Computed values

Formula  Space group  System  Functional  Remark  Result
Rb2Zn2AsP  P-6m2  1 + 1 superlattice  DFT-PBEsol  -  effective mass of electrons 0.07 m_e
ZrV₂Mn  #123  -  MACE-MPA-0 (machine-learned potential)  -  enthalpy of formation -0.02 eV per atom
YHf₂N₃  #164  -  DFT-HSE06  -  D(E) averaged from about 0.4 eV below to about 0.4 eV above EF 0.210 states/eV per atom
NbVRu₄Zn₂  #123  1 + 1 superlattice  DFT-PBEsol  -  D(E) averaged from about 0.4 eV below to about 0.4 eV above EF 0.649 states/eV per atom
Rb₂HfF₄Br₂  #12  -  WC  doubtful  hole eff. mass (directional harmonic avg.) 5.715 m_e
Ni₂Sn₂Al  #164  -  DFT-HSE06  -  enthalpy of formation -0.26 eV per atom
TiAu₂  #139  -  optPBE-vdW  -  enthalpy of formation -0.45 eV per atom
AgAuAl₂S₄  #156  3 + 3 superlattice  DFT-HSE06  -  enthalpy of formation -0.75 eV per atom